First-principles data

formula & case & functional & remark & E$_t$ − E$_v$ (+4/+3), a-In$_2$O$_3$ [eV] & E$_t$ − E$_v$ (+4/-2), a-In$_2$O$_3$ [eV] \\
\hline
N_O + F near the interface of amorphous HfO$_2$ on amorphous In$_2$O$_3$ & 0.6 Å into the amorphous In2O3 from interface 1 & r2SCAN meta-GGA & one site in one model; one charge is only metastable; the glass itself may hold the carrier; the defect moves or rebonds away from this site; an unsure charge correction; its depth differs with its charge; the same calculation in HSE06 missed its lab check & 1.63 & 1.56 \\